| crystal | space group | case | functional | remark | result |
|---|---|---|---|---|---|
| amorphous Ga-Zn-O with Ga:Zn = 5:1 | - | sample 6, generated by quenching, no defect introduced | LAK ΔSCF on r2SCAN geometries | such values missed their lab check; a learned potential made the glass | Δ[E_B(O 1s) − E_B(Ga 2p)] (mean binding energies, relative to crystalline β-Ga2O3) -0.13 eV; change in the average core-level separation E_b(O 1s) − E_b(Zn 2p) compared with the ZnO crystal 0.13 eV |
| layered hexagonal phase of AlN containing beryllium at 12.5% and hafnium at 12.5% of the cation sites, constrained to stay flat | - | fully relaxed, single Al36Be6Hf6N48 SQS | HSE06 on r2SCAN+rVV10 geometries | this method missed its lab check | computed E_gap (counting any defect levels) 2.59 eV |
| amorphous In-Ga-O with In:Ga = 3:1 | - | In atom (bonded to 5 O at 2.11 to 2.19 Å), sample 6, generated by quenching, no defect introduced | LAK on r2SCAN geometries | such values missed their lab check, which had only other elements; a learned potential made the glass | ¹¹⁵In NMR quadrupolar coupling parameter C_Q 255 MHz |
| Si:N (Fd-3m, [N] = 2.3×10²⁰ cm⁻³, 0.463% of Si sites) | - | periodic doping, neutral charge state, lattice vectors held at pristine r2SCAN values, 3m symmetry at the dopant, SOC off | r²SCAN | not checked against measurements; another form is close in energy, and other methods may prefer it; other states lie between the host-like edges | computed energy gap change due to doping, between the band edges of host character 0.006 eV |
| a Si dangling bond (backed by three O) near the interface of SiO2 on Si0.5Ge0.5(001) strained to Si | - | 3.6 Å into the amorphous SiO2 from interface 2, total charge 0, reaction: Si• + NH3 → Si-NH2 + H | HISS | one path at one site in one model; the bonds that change differ from those named; an end point may not be fully relaxed; more than one step, with one saddle converged; the products have a lower arrangement; not checked against measurements | reverse reaction barrier 0.36 eV |
| CH3N(C)CHCHO* → CH3N(C)CHCO* + H* on Co(0001) | - | - | optB88-vdW//rev-vdW-DF2 | the same calculation in rev-vdW-DF2 missed its lab check | E_a from the adsorbed reactant 0.75 eV |
| B1 SrO with 4 substitutional Be on the Sr sublattice per 16-formula-unit supercell | - | one special quasirandom structure, stress-free, space group P1, pseudo-cubic axes ordered a ≤ b ≤ c | LDA | the same calculation in PBEsol on the r2SCAN+rVV10 structure missed its lab check | ion-clamped dielectric constant in the a direction 3.52; optical dielectric constant along the b axis 3.58; c-axis electronic dielectric constant 3.51 |
| amorphous HfAl2O5 with one added K atom | - | defect charge +1, ensemble average over cells | r2SCAN+rVV10 on r2SCAN geometries | not checked against measurements; a learned potential made the glass; the glass settles at the lowest site, which raises the barrier; a lower path may be missing | effective migration barrier over 10 Å, measured from the lowest site 3.57 eV |
| reaction of adsorbed NH3 with adsorbed iodine to form adsorbed NH2 and adsorbed HI on Mo/Si-terminated tetragonal MoSi2(110) | - | - | r2SCAN+rVV10//rev-vdW-DF2 | not checked against measurements | surface reaction energy ΔE, each adsorbate in its own cell 1.33 eV |
| clean Rh(111) surface | - | Cl atom (in Cl4W; bonded to W) of the adsorbed product of the step WCl5 → WCl4* + Cl*, adsorbed at an areal density of 1.01/nm² | RPBE ΔSCF on r2SCAN+rVV10 geometries | not checked against measurements; the product may have lower forms | ΔBE(Cl 2p3/2) vs. Cl bonded to H in HCl(g) (adsorbate-free surface work function Φ added) -4.14 eV |
| gallium arsenide | - | Os_Ga, net spin moment: 1 μB for charge 0, 2 μB for charge -1 | HSE | the spin is unsure; such values missed their lab check | lattice relaxation energy in charge state 0, starting from the relaxed structure of charge state -1 0.16 eV; dimensionless Huang–Rhys coupling constant S for the defect relaxing in charge state 0 from its charge -1 geometry 12; effective vibrational energy ħΩ of the charge 0 state along the 0/-1 configuration coordinate 13 meV; lattice relaxation energy in charge state -1, starting from the relaxed structure of charge state 0 0.15 eV; dimensionless Huang–Rhys coupling constant S for the defect relaxing in charge state -1 from its charge 0 geometry 11; effective vibrational energy ħΩ of the charge -1 state along the 0/-1 configuration coordinate 13 meV |
| amorphous Si3N4 with 4.3 F and 4.3 NH per nm² | - | N atom (bonded to 2 C and Hf; one of 3 alike) of intact adsorbed Hf(NMe2)4, coverage 0.86 per nm² | HSE06 ΔSCF on r2SCAN+rVV10 geometries | its lab check passed, but had no case like this; one small patch, and a learned potential made the glass; the surface is metastable, as it has a lower form | N 1s BE (vs. E_vac of the adsorbate-free surface, one-point calibration to experiment) 402.89 eV; N 1s relative binding energy (substrate line set to zero) -0.02 eV |
| free pair of neutral osmium and thallium atoms | - | lowest electronic state found, relative to the separated-atom limit | scalar-relativistic ωB97M-V | not checked against measurements | pair potential V(r) at r = 0.45 Å 8064.2 eV; pair potential V(r) at r = 0.5 Å 5591.4 eV; pair potential V(r) at r = 0.6 Å 2892.9 eV; pair potential V(r) at r = 0.7 Å 1614.1 eV; pair potential V(r) at r = 0.8 Å 940.4 eV; pair potential V(r) at r = 0.9 Å 566.6 eV |
| isolated titanium adatom on the (110) surface of tungsten subjected to 3% tensile biaxial strain | - | - | r2SCAN+rVV10 | this method missed its lab check on metal adatoms | adatom adsorption energy, E_ads = E(slab+atom) − E(slab) − E(atom) -5.285 eV |
| second transition state in the aqueous cleavage of the Si-N bond of Si(CH3)3-NHSiH3 (a cluster model of SiCN) by F⁻ with NH4⁺ | - | 3 further explicit waters, etchant at 1 mol/L, its parts already together, associative path; at this point: Si-N breaks | ωB97M-V/SMD//B3LYP-D4 | - | Wiberg bond order between the central Si and the leaving N 0.09; IAO atomic charge at the Si centre 1.58 e; partial charge on the leaving nitrogen from intrinsic atomic orbital analysis -1.02 e |
| H_i in the interfacial region of GeO2 on Ge(001) | - | within amorphous GeO2, 0.3 Å off interface 2, attached to 1 O in charge state q = +1, to 1 Ge in charge state q = -1 | HSE | one site in one model; a metastable level; its rebonding leaves an atom further out short of a bond; this method missed its lab check | ε(0/-1) − E_VBM, Ge 0.36 eV; depth of the (0/-1) transition level below the Ge conduction band edge 0.30 eV; (0/-1) charge transition level above the VBM of amorphous GeO2 3.54 eV; (0/-1) charge transition level below the CBM of amorphous GeO2 1.65 eV |
| wet-etch step in which aqueous OH⁻ breaks the Si-O bond of the SiO2 cluster model Si(OSiH3)(OH)2-OSiH3 | - | 6 added explicit waters, c(etchant) = 1 mol/L, along the associative path | ωB97M-V/C-PCM//B3LYP-D4 | this method missed its lab check | Gibbs free energy barrier at 25 °C (largest rise from the reactants or any preceding minimum) 63.1 kJ mol⁻¹; log10 of the Eyring rate constant per bond (s⁻¹) at 25 °C and 1 M etchant 1.7 |
| amorphous In-Ga-O with In:Ga = 1:5 | - | O atom (bonded to 3 Ga; 3.16 Å from the defect) at an O vacancy holding one H (charge +1; as H on metal; the missing O was bonded to 4 Ga; nearest metals Ga at 1.9 Å, Ga at 2.2 Å, Ga at 2.3 Å, Ga at 2.5 Å and Ga at 3.3 Å) | HSE06 on r2SCAN geometries | such values missed their lab check; a learned potential made the glass | ¹⁷O quadrupolar coupling constant C_Q 4.48 MHz |
| isolated slab with 4 metal-atom layers built from bulk ferroelectric Pca21 Hf0.5Zr0.5O2 in the (011) orientation | - | polar axis: c, ordering: alternate Hf and Zr planes, cell area: 37 Å², adsorbed per face: 3 H2O/cell, positive-to-negative face transfer: 1 H⁺/cell | r2SCAN+rVV10 | not checked against measurements; some molecules are loosely bound and turn easily; sensitive to the arrangement of H; the k-mesh can miss a band edge | depth of the bulk conduction band minimum below the vacuum level of the negative polar face 2.04 eV |
| cubic ordered Ga0.875Al0.125As | F-43m | Pt_Ga, ordered-alloy cell, site 4a, As coordination number 4, mean interatomic distance to these As atoms 2.46 Å | r2SCAN with HSE06 band edges | a further charge may be stable | highest thermodynamically stable charge state 0.00 e |
| hydrogenated amorphous Si network (H12Si108) in which 10% of the atoms are H | - | reaction Si-Si + H2S → Si-SH + H-Si of one molecule with one Si-Si bond, minimum over the sampled bonds of this type | rev-vdW-DF2 on r2SCAN+rVV10 geometries | barely checked against measurements; a learned potential made the glass; some cells of the glass have a lower form; probably about 0.2 eV too low, to judge by coupled cluster on molecules | TS energy (relative to the isolated molecule and bare glass) 0.25 eV |
| V_O near the interfaces of an Al2O3/SiO2 bilayer on Si(001) | - | 1.4 Å deep in a-SiO2 on the lower Si(001) face, interface 4, 2 Si neighbours | HISS | one site in one model; shallow levels aren't counted; includes a wider rearrangement of the stack | stable charge state q for E_F = E_V (Si) 2 e; thermodynamically stable charge state for E_F at the Si CBM 0.00 e |
| V_O defect in the interface region of a-HfO2 on a-SiO2, interface model 2 | - | 5.4 Å into the amorphous HfO2 from interface 1, total charge 0, reaction: among the atoms of the O vacancy + H2, a step that breaks Hf-H, Hf-H, Hf-H and Hf-O and forms Hf-H, Hf-H, Hf-O, Hf-H and Hf-O | r2SCAN+rVV10 + transition-state theory with a kT/h prefactor | one path at one site in one model; a more direct path may be much lower; not checked against measurements | base-10 logarithm of the zero-point-corrected forward rate in s⁻¹ at 125 °C -1.9; base-10 logarithm of the zero-point-corrected forward rate in s⁻¹ at 400 °C 4.4; zero-point-corrected log10 of the reverse reaction rate in s⁻¹ at 125 °C -2.3; zero-point-corrected log10 of the reverse reaction rate in s⁻¹ at 400 °C 4.2 |
| (11-22)[1-100] symmetric tilt grain boundary in hcp Ru | - | 0 K tensile test along the GB normal without lateral cell relaxation, 450 eV cutoff, 44-site bicrystal with a minimum width of 4.7 Å and a boundary every 13 Å | RPBE | not checked against measurements | last normal stress before it first gives way 33.1 GPa |